DFT results

- Ti3CuN2 in P63/mmc, #194: DFT-LDA enthalpy of formation -1.5 eV/atom